At the PBEsol level, Si: silicon with 3 As added and 2 Si removed, in charge state +2, structure 0465dd shows an energy from the start of -0.89 eV.